rev-vdW-DF2 predicts that the band of the rock of SiH3 bonded to Si (mixed with the rock of SiH2 bonded to two Si; 2 modes per cell) at the reacting site before the step Si2H5* → SiH* + SiH4(g) (at two bonded surface atoms (Si-Si2H5 and Si-H)) on otherwise hydrogen-terminated Si(110) surface (cell area 1.3 nm²) has an intensity-weighted harmonic frequency ΣI_iω_i/ΣI_i of 490 cm⁻¹.
PBEsol predicts that the band of the umbrella of CH3 bonded to N (mixed with the antisymmetric deformation of CH3 bonded to Si; 2 modes per cell) at the reacting site before the step O-H* + O-SiMe2(NMe2)* → (O)2SiMe2* + HNMe2 (earlier: SiMe2(NMe2)2 binds at O-H and loses NMe2 as HNMe2) on amorphous SiO2 with 4.1 OH per nm² (1.5 nm² cell) (remark: such values missed their lab check in r2SCAN+rVV10; one small patch, and a learned potential made the glass) has an intensity-weighted harmonic frequency ΣI_iω_i/ΣI_i of 1379 cm⁻¹.